First-principles data

MnZn3S2Te2 (R-3m) by PET-OMat-S (machine-learned potential) (remark: without LO-TO splitting) -> top zone-centre optical mode 233 1/cm
Au7Pt2 (P-31m) by EAM (force field) (remark: without LO-TO splitting) -> top zone-centre optical mode 123 1/cm
Fe7V6 (R-3m) by PET-OMat-S (machine-learned potential) (remark: without LO-TO splitting) -> top zone-centre optical mode 379 1/cm
Zr3B2 (P4/mbm) by DFT-PBEsol (remark: without LO-TO splitting) -> top zone-centre optical mode 691 1/cm